DFT results

r²SCAN + Landauer transport predicts that W at the Σ3 (112)[1$\bar{1}$0] twin (coherent, symmetric tilt) in bcc Mo (substituted for Mo, areal solute concentration 8.22 atoms/nm²) (remark: this method missed its lab check on pure metals' clean boundaries; the solute hardly binds there; the solute's site lies off the boundary plane; may not be converged) has a Δγ$_{GB}$ (specific resistance change from the clean GB) of 0.048 fΩ m², an AR of 0.708 fΩ m², an average reflection probability R of 45.9 % and a Landauer conductance per unit cross-sectional area of 0.6480 ×10¹⁵ S/m².